DFT results

1. zirconium-doped wurtzite AlN (6.25% of the cation sites) with 2.08% compensating cation vacancies, (0001) monodomain film, in-plane biaxial strain 0%, a single quasi-random Al₄₄Zr₃N₄₈ configuration: DFT (r2SCAN) (remark: not checked against measurements) piezoelectric modulus e33 2.06 C/m2, piezoelectric modulus e31 -0.60 C/m2, piezoelectric modulus e15 -0.27 C/m2, e31,f -1.30 C/m2
2. Si impurity at the fcc-Cu Σ13(320)[001] STGB, one solute per 0.69 nm² of boundary area: RPBE (remark: only its sign in r2SCAN was checked against measurements) free-surface minus interface segregation energy per solute atom (Rice-Wang, negative = embrittling), with the solute at its as-cleaved surface site 0.12 eV
3. Si-site As at the (101) twin boundary in the C54 phase of TiSi₂, one solute per 0.80 nm² of boundary, lattice parameters ordered a < b < c: RPBE (remark: not checked against measurements) Rice-Wang embrittlement energy per solute atom, signed negative for embrittlers and positive for cohesion enhancers, solute at its lowest-energy site on either fracture surface -1.03 eV
4. gas-phase dissociative ionization e⁻ + TaCl3(OiPr) → TaCl2(OiPr)⁺ + Cl + 2 e⁻: B2GP-PLYP-D3(BJ)//ωB97X-D3(BJ) (remark: not checked against measurements) thermochemical threshold E_th(0 K) 10.94 eV
5. amorphous InGaZnO₄ with one O atom replaced by N, fourfold O site in the pristine host, with Ga at 1.89 Å, Zn at 2.07 and 2.15 Å, and In at 2.13 Å: HISS (remark: a learned potential made the glass; not checked against measurements, and a related check on crystals missed; one site in one model) (+/-) charge transition level below the CBM 1.03 eV, (+/-) charge transition level above the VBM 2.40 eV
6. dissociative electron attachment to gas-phase Ir(OH)₂ forming OH⁻ and Ir(OH): r²SCAN-D4//ωB97X-D3(BJ) (remark: not checked against measurements; a ground state's spin is unsure) thermochemical threshold E_th(0 K) 2.51 eV
7. beta-Si3N4 (P63/m), interstitial H next to interstitial O, net spin 1 μB at charge 0 and 0 μB at charge -1, in a metastable form at charge -1: DD-r²SCAN (remark: one charge is never the lowest (negative U); such barriers missed their lab check, and real ones can be far lower) non-radiative electron-capture barrier by Marcus theory, starting from charge state 0 2.15 eV, Marcus barrier for hole capture in charge state -1 0.03 eV
8. α-titanium (P6₃/mmc), Ti-vacancy-assisted migration of Ti-site Cu, path: the lowest for long-range travel within one plane: DFT (PBEsol) diffusion energy barrier 0.85 eV